{"formula": "CoGe2", "case": "(100) thin film, t ≈ 7 Å, outermost Co atoms replaced with Ir", "xc": "GGA-PBEsol", "mean distance to the nearest neighbour [Å]": 2.432, "height between the outermost atoms [Å]": 5.805, "distance from a replaced site to the nearest atom of the rest of the film [Å]": 2.452}
{"formula": "BaCF", "sg": "C2/m", "case": "P replacing C, site fraction 1/8", "xc": "vdW-DF-cx", "remark": "doubtful: it includes the strain energy of another functional's geometry", "substitution energy [eV]": 0.95}
{"formula": "Pt24HfIn15", "sg": "P-6m2", "xc": "r2SCAN-L", "density of states within about 0.4 eV of the Fermi level [states/eV per atom]": 0.251}
{"formula": "V2MoS6", "sg": "C2/m", "case": "2D sheet, layer count 2", "xc": "r2SCAN+D3(BJ)", "remark": "doubtful", "density of states within about 0.2 eV of the Fermi level [states/eV per atom]": 0.351}
{"formula": "SrGaSi", "sg": "I41md", "case": "Ba substituting for Sr, 1 in 10", "xc": "r²SCAN", "substitution energy [eV]": 0.26}
{"formula": "(100)-oriented CaFePN surface", "sg": "P4/nmm", "case": "t_film = 3.6 Å", "xc": "vdW-DF-cx", "magnetic moment [μB/atom]": 0.37}
{"formula": "Ti4W", "sg": "P21/m", "case": "(010) surface, 9.1 Å film", "xc": "optPBE-vdW", "density of states within about 0.2 eV of the Fermi level [states/eV per atom]": 1.627}
{"formula": "PbCd2HgSe4", "sg": "I-42m", "xc": "HSE", "volume [Å³/atom]": 31.7}
{"formula": "Mg6AuBi2", "sg": "P-62m", "xc": "vdW-DF-C09", "density of states within about 0.4 eV of the Fermi level [states/eV per atom]": 0.262}
{"formula": "TaSn2S2Se4", "sg": "C2/m", "xc": "SG4", "computed band gap [eV]": 0.00}
{"formula": "Ge2N2O", "sg": "Cm", "case": "W replacing Ge, site fraction 1/12", "xc": "HSE", "computed widest gap near the Fermi level [eV]": 2.342, "computed gap between filled and empty levels [eV]": 1.474, "net spin moment of the cell [μB]": 2}
{"formula": "(010)-oriented YWO4 surface", "sg": "C2/c", "case": "t_film = 5.5 Å", "xc": "HSE", "remark": "doubtful: it includes the strain energy of another functional's geometry", "surface energy [J/m2]": 0.74}
{"formula": "(11-20)-oriented CaCu2Si surface", "sg": "R-3m", "case": "t_film = 6.1 Å", "xc": "HSE", "density of states within about 0.2 eV of the Fermi level [states/eV per atom]": 0.353}
{"formula": "CoRhSb4", "sg": "Pc", "xc": "PET-OMat-S (machine-learned potential)", "transverse speed of sound in a polycrystal [km/s]": 2.554, "elastic Debye temperature [K]": 304.4}
{"formula": "ordered Sc0.2Al0.8N", "sg": "Cm", "case": "neutral H interstitial defect, 50-atom supercell, referenced to the pure elements", "xc": "GGA-PBEsol", "formation energy [eV]": 1.82}
{"formula": "Hf2FeCu", "sg": "P4/mmm", "xc": "HSE12", "magnetic moment [μB/atom]": 0.14}